{"compound": "RuCl2(CO)* dissociation into RuCl2* and CO* on Ru(0001)", "method": "r2SCAN+rVV10//rev-vdW-DF2", "remark": "this method puts whole depositions too far uphill", "reaction energy with each species adsorbed separately [eV]": -0.45}
{"compound": "c-boron monophosphide", "system": "interstitial Si atom, net charge +2 e", "method": "r2SCAN + T-matrix", "remark": "not checked against measurements", "resonant frequency of phonon–defect scattering [THz]": 5.8}
{"compound": "2D GeSe (monolayer, SnS prototype)", "system": "strained by +4% along zigzag and clamped along armchair, atoms relaxed from a polar structure", "method": "r2SCAN+rVV10", "remark": "not checked against measurements", "valence band maximum relative to the vacuum above (at 0.72 of the way from Γ to X) [eV]": -5.200, "conduction band minimum relative to the vacuum above (at 0.78 of the way from Γ to X) [eV]": -3.437}
{"compound": "argon–tantalum neutral-atom pair in isolation", "system": "lowest-energy state found, with respect to the isolated atoms", "method": "scalar-relativistic PBE0", "remark": "not checked against measurements", "pair potential V(r) at r = 0.7 Å [eV]": 574.8, "pair potential V(r) at r = 0.8 Å [eV]": 352.4, "pair potential V(r) at r = 0.9 Å [eV]": 220.1}
{"compound": "substitutional C on the Si site at the Si-terminated CoSi2(111)/Ta-terminated WC-type TaN(0001) coincidence interface", "system": "solute replacing the most open Si atom, one per 0.86 nm², 7:12 surface-cell coincidence, 10.9° rotation, strain on TaN -2.2% and -2.2%", "method": "r²SCAN", "remark": "not checked against measurements; an idealized interface, with no sites tried inside the TaN", "impurity segregation energy with respect to a substitutional lattice site in bulk CoSi2 (negative if bound) [eV]": -1.71}
{"compound": "HfF4(100)", "system": "reaction Hf(CO)* + 4 F* → Hf vacancy + HfF4(CO)(g) at a top Hf atom (originally bonded to 6 F), 1.52 nm² cell", "method": "RPBE//r2SCAN+rVV10", "remark": "not checked against measurements", "desorption energy (E_des) of the etch product [eV]": 0.60}
{"compound": "wurtzite GaN co-doped with Ca (25% of cation sites) and Hf (25% of cation sites)", "system": "fully relaxed Ga24Ca12Hf12N48 supercell, one special quasi-random structure", "method": "HSE", "remark": "the same calculation in r2SCAN+rVV10 missed its lab check", "in-plane optical dielectric constant (perpendicular to c)": 5.34, "high-frequency dielectric constant parallel to the c axis": 5.48}
{"compound": "Al adatom on Rh(111)", "method": "r2SCAN+rVV10//rev-vdW-DF2", "remark": "the same calculation in rev-vdW-DF2 missed its lab check; the slab's lower magnetic state isn't used", "formation energy referenced to solid Al [eV]": -1.08}
{"compound": "H-terminated Si0.25Ge0.75(001)-(2×1) apart from the reaction site", "system": "reaction Ge2H6(g) → GeH3* + GeH3* (dissociative adsorption) at the two atoms of one dimer (bare Si and bare Si), 2.51 nm² slab cell", "method": "rev-vdW-DF2//r2SCAN+rVV10", "remark": "r2SCAN+rVV10 missed its lab check on barriers; a lower path may exist; one random arrangement of the alloy; other bonds change too; the product isn't quite the equation's", "reverse barrier [eV]": 1.34}
{"compound": "freestanding HfO2 thin film with (111) surfaces and 5 cation layers derived from the cubic P-43m structure", "system": "2 O replaced by 2 F apiece on each surface per 44 Å² cell", "method": "r2SCAN on r2SCAN+rVV10 geometries", "remark": "not checked against measurements", "bulk energy difference ΔE, parent phase minus monoclinic (P21/c) phase [meV per cation]": 176.4}
{"compound": "W", "space_group": "Im-3m", "system": "under a constant hydrostatic tension of 2 GPa, in tension along [100], other stresses relaxed, stress and strain counted from the hydrostatic state", "method": "RPBE", "remark": "not checked against measurements", "tensile σ_ideal (first true-stress peak) [GPa]": 27.1, "critical engineering strain εc at peak tensile stress [%]": 15}
{"compound": "zinc blende aluminium arsenide", "space_group": "F-43m, #216", "system": "interstitial O atom, net charge -2 per defect, number density 1 x 10^20/cm^3, scattering by free charge carriers excluded", "method": "HSE06 (partly with r2SCAN force constants) + T-matrix and Boltzmann transport", "remark": "the same calculation in r2SCAN missed its lab check on dopants that give free carriers; the defect's scattering is probably a little low", "avg. phonon-defect scattering rate (ΔIFC only, f = 0.5 THz) [ns⁻¹]": 0.040, "avg. phonon-defect scattering rate (ΔIFC only, f = 1 THz) [ns⁻¹]": 0.71, "avg. phonon-defect scattering rate (ΔIFC only, f = 1.5 THz) [ns⁻¹]": 3.9, "avg. phonon-defect scattering rate (ΔIFC only, f = 2 THz) [ns⁻¹]": 15, "avg. phonon-defect scattering rate (ΔIFC only, f = 3 THz) [ns⁻¹]": 98, "avg. phonon-defect scattering rate (ΔIFC only, f = 4 THz) [ns⁻¹]": 130}